{"formula": "rutile MgF2", "sg": "P42/mnm", "case": "interstitial Au", "xc": "HSE06", "Au–F nearest-neighbour bond length for charge +1 [Å]": 2.13, "Au–Mg nearest-neighbour bond length for charge -1 [Å]": 2.48}